Calculated properties

ZnLaPtAu (space group R3m, #160) by revTPSS => electronic density of states near the Fermi level (within about 0.2 eV) 0.425 states/eV per atom, average Fermi velocity 6.292 10⁵ m/s